Simulation summary

formula; symmetry; theory; longitudinal electron mobility μn in the channel [cm² V⁻¹ s⁻¹]; polar optical phonon scattering rate of channel electrons [per ps]
Bi3YSe6; R-3, rhombohedral; hybrid DFT (HSE06); 8.8; 155.6